Calculated properties

| Formula | Functional | Remark | Result |
|---|---|---|---|
| Pnnm FeP2(101) on I-4 Cu2ZnSnSe4(100) | r2SCAN+rVV10 with HSE06 band edges | - | valence offset (film less substrate) -0.171 eV; conduction offset (film less substrate) 0.680 eV |
| tetragonal PbTiO3(100) with an YB6(110) overlayer | r2SCAN+rVV10 | this method failed a lab check: work of separation | work of separation 2.10 J/m² |
| AgInS2(101) with a ZrCoBi(110) overlayer | r2SCAN+rVV10 | - | work of separation 1.55 J/m²; shortest distance across 2.20 Å; interface dipole -1.34 eV |
| Pm-3n V3Si(100) on Imm2 SrSi6N8(100) | r2SCAN+rVV10 | - | shortest distance across 1.91 Å; interface dipole -1.07 eV |
| Pd7Se2(100) with a TiIr3(111) overlayer | r2SCAN+rVV10 | - | work of separation 3.20 J/m²; shortest distance across 2.58 Å; contact potential -8.32e-05 eV |
| I41/amd ScVO4(100) on Fm-3m ThO2(111) | r2SCAN+rVV10 | - | work of separation 0.477 J/m²; shortest distance across 2.68 Å; interface dipole -0.219 eV |
| Imma Zn2SnO4(001) [spinel (100)] on I-4 Cu2ZnGeTe4(001) | r2SCAN+rVV10 | - | work of separation 1.15 J/m²; shortest distance across 1.78 Å; interface dipole -1.04 eV |
| GaAs(110) with a SrN2O6(110) overlayer, coincidence cell 2 | r2SCAN+rVV10 | - | work of separation 0.325 J/m²; shortest distance across 2.11 Å; interface dipole -0.482 eV |